Compound, Space group, Functional, Result
ScH₂Cl₃, P6₃/mmc, r2SCAN+rVV10, quadrupole coupling size (H) 0.225 MHz; highest NQR line (H) 0.169 MHz; field gradient Vzz (Cl) -6.98 ×10²¹ V/m²; field gradient's asymmetry (Cl) 0.11; quadrupole coupling size (Cl) 13.8 MHz; highest NQR line (Cl) 6.91 MHz
AgPd₂Y₂, P4/mbm, r²SCAN, interband ε2 (0.5 eV) 94; interband ε2 (0.75 eV) 55; interband ε2 (1 eV) 29; interband ε2 (1.25 eV) 19; interband ε2 (1.5 eV) 14; interband ε2 (2 eV) 10
C₄H₅N₃, Cmc2₁, HSE06, calculated least direct gap 6.05 eV; calculated band gap with spin-orbit coupling 6.01 eV
IrCuTeO₆, P3̄1c, HSE06, sizes of the largest moments within atomic spheres (Cu) 0.81 μB; sizes of the largest moments within atomic spheres (Ir) 0.52 μB
Ba2MgZrS5, Cmc21, r2SCAN+rVV10 shifted to the HSE06 gap, refractive index at 589 nm (along a) 2.65; refractive index at 589 nm (along b) 2.65; refractive index at 589 nm (along c) 2.44
ZnBrF, P21/c, r2SCAN+rVV10, electron mass (at 16° from [10−1]) 0.36 m_e; electron mass (at 9° from [101]) 0.41 m_e; electron mass (along b) 0.49 m_e
La₃GeN, Pm3̄m, r2SCAN+rVV10, shear modulus 44.5 GPa; Young's modulus 113 GPa; Poisson ratio 0.26; density 6.67 g/cm³; hydrostatic bulk modulus 79.2 GPa; universal anisotropy index 0.37
Bi₄PdRh₃Sr₂, P4̄m2, r2SCAN+rVV10, formation energy -0.50 eV/atom
(pentafluorophenyl)silver(I), Cmcm, r2SCAN+rVV10, "electrons per atom (filled shells, Ag 4d) 9.8; band centre from the valence band top (filled shells, Ag 4d) -2.77 eV; electrons per atom (filled shells, C 2p) 2.4; band centre from the valence band top (filled shells, C 2p) -5.81 eV; electrons per atom (filled shells, F 2p) 5.3; band centre from the valence band top (filled shells, F 2p) -6.48 eV"
PtTiSi, F4̄3m, r²SCAN, bulk over shear modulus 2.32; longitudinal sound speed 5.64 km/s; transverse sound speed 2.95 km/s; mean sound speed 3.30 km/s; Debye temperature 383 K; minimum lattice thermal conductivity 0.98 W/(m K)
La3Cu2Al3, Cmcm, r²SCAN, bulk modulus 48 GPa
Zr(NH3)F4, P-1, r2SCAN+rVV10, volume 9.6 Å³/atom